Calculated properties

r²SCAN run on ordered Al₀.₅Ga₀.₅Sb₀.₂₅As₀.₇₅ in Pmm2 finished: cell volume per atom = 24.3 Å³/atom
WC run on ordered BeCdSe₁.₅S₀.₅ in Cm (remark: doubtful: it includes the strain energy of another functional's geometry) finished: E_form = -0.68 eV/atom
HSE06 run on Mg₆AgSn in P4/mmm finished: calculated E_gap = 0.00 eV
LDA run on Be2Zn3SSe4 in R3m, at 6 GPa finished: cell volume per atom = 17.8 Å³/atom
HSEsol run on AuPdCuSn in I-4m2 finished: density of states within about 0.2 eV of the Fermi energy = 0.267 states/eV per atom, average band velocity magnitude at EF = 12.76 10⁵ m/s
optB88-vdW run on ordered BaMg₀.₅Cd₀.₅Zn₂Au₂ in C2/m finished: density of states within about 0.4 eV of the Fermi energy = 0.449 states/eV per atom
r²SCAN run on GaNbO4 in Cmcm finished: static εr = 10.0
PBEsol run on HfRu3B in Pm-3m finished: cell volume per atom = 13.5 Å³/atom
r²SCAN run on ZnSnP₂ in P-4m2, +1.6% biaxial strain parallel to (001), zero out-of-plane strain finished: mean nearest-neighbor separation = 2.439 Å, shortest Sn–X distance (X in the first shell) = 2.548 Å, distance from Sn to its farthest first-shell neighbor = 2.548 Å
PET-OMAD-S (machine-learned potential) run on β1-Cu₃Al in Fm-3m finished: E_form = -0.18 eV/atom; vs experiment: Cu3Al (phase not stated): formation enthalpy = -16.8 kcal/mol (298 K)
PBEsol run on Ba₂SrMg₆N₆ in P-31m finished: cell volume per atom = 15.1 Å³/atom
TM run on TaN in P-62m, +0.8% biaxial strain parallel to (0001) finished: density of states within about 0.2 eV of the Fermi energy = 0.094 states/eV per atom, E(ε) − E(0) = 2.965 meV per atom, mean in-plane stress (negative in compression) = 5.427 GPa